## hexagonal WNiLa3O6S3 [P63/m]
r2SCAN results
La 5d partial density of states at the Fermi level per eV per La atom: 0.016
La 4f partial density of states at the Fermi level per eV per La atom: 0.008
Ni 3d partial density of states at the Fermi level per eV per Ni atom: 0.35
W 5d partial density of states at the Fermi level per eV per W atom: 0.006
O 2p partial density of states at the Fermi level per eV per O atom: 0.007
S 3p partial density of states at the Fermi level per eV per S atom: 0.23

## tetragonal NiFeCaGe2 [I-4m2]
r2SCAN results
Ca 3d partial density of states at the Fermi level per eV per Ca atom: 0.24
Fe 3d partial density of states at the Fermi level per eV per Fe atom: 0.94
Ni 3d partial density of states at the Fermi level per eV per Ni atom: 0.46
Ge 4s partial density of states at the Fermi level per eV per Ge atom: 0.019
Ge 4p partial density of states at the Fermi level per eV per Ge atom: 0.24

## monoclinic Zn9Cu3Ti [C2/m]
r2SCAN results
Ti 3d partial density of states at the Fermi level per eV per Ti atom: 1.76
Cu 3d partial density of states at the Fermi level per eV per Cu atom: 0.086
Zn 3d partial density of states at the Fermi level per eV per Zn atom: 0.008

## cubic V4SnTe8 [F-43m]
r²SCAN+rVV10 results
Sn 5s partial density of states at the Fermi level per eV per Sn atom: 0.082
Sn 5p partial density of states at the Fermi level per eV per Sn atom: 0.10
V 3d partial density of states at the Fermi level per eV per V atom: 0.95
Te 5s partial density of states at the Fermi level per eV per Te atom: 0.009
Te 5p partial density of states at the Fermi level per eV per Te atom: 0.11

## orthorhombic In9Ni4Tb11 [Cmmm]
r2SCAN results
Tb 5d partial density of states at the Fermi level per eV per Tb atom: 0.65
Ni 3d partial density of states at the Fermi level per eV per Ni atom: 0.26
In 5s partial density of states at the Fermi level per eV per In atom: 0.033
In 5p partial density of states at the Fermi level per eV per In atom: 0.28

## SrMg2AuZn [I4mm]
r2SCAN results
Sr 4d partial density of states at the Fermi level per eV per Sr atom: 1.02
Au 5d partial density of states at the Fermi level per eV per Au atom: 0.053
Zn 3d partial density of states at the Fermi level per eV per Zn atom: 0.006

## monoclinic PdBa4TeI2 [P2/m]
r²SCAN+rVV10 results
Ba 5d partial density of states at the Fermi level per eV per Ba atom: 0.79
Pd 4d partial density of states at the Fermi level per eV per Pd atom: 0.090
Te 5s partial density of states at the Fermi level per eV per Te atom: 0.007
Te 5p partial density of states at the Fermi level per eV per Te atom: 0.054
I 5p partial density of states at the Fermi level per eV per I atom: 0.040

## tetragonal Mn4Ta3Ti [P4/mmm]
r2SCAN results
Ti 3d partial density of states at the Fermi level per eV per Ti atom: 0.19
Ta 5d partial density of states at the Fermi level per eV per Ta atom: 0.16
Mn 3d partial density of states at the Fermi level per eV per Mn atom: 0.74

## Ni2FeSi [P4/mmm]
r2SCAN results
Ni 3d partial density of states at the Fermi level per eV per Ni atom: 0.41
Fe 3d partial density of states at the Fermi level per eV per Fe atom: 0.42
Si 3p partial density of states at the Fermi level per eV per Si atom: 0.096

## orthorhombic RuCo3Y3 [Cmcm]
r2SCAN results
Y 4d partial density of states at the Fermi level per eV per Y atom: 0.49
Co 3d partial density of states at the Fermi level per eV per Co atom: 0.54
Ru 4d partial density of states at the Fermi level per eV per Ru atom: 0.59

## Ti6Pd5Sn [Immm]
r2SCAN results
Ti 3d partial density of states at the Fermi level per eV per Ti atom: 1.12
Pd 4d partial density of states at the Fermi level per eV per Pd atom: 0.30
Sn 5s partial density of states at the Fermi level per eV per Sn atom: 0.058
Sn 5p partial density of states at the Fermi level per eV per Sn atom: 0.22

## SrAuIn2 [Cmcm]
r2SCAN results
Sr 4d partial density of states at the Fermi level per eV per Sr atom: 0.35
Au 5d partial density of states at the Fermi level per eV per Au atom: 0.050
In 5s partial density of states at the Fermi level per eV per In atom: 0.052
In 5p partial density of states at the Fermi level per eV per In atom: 0.30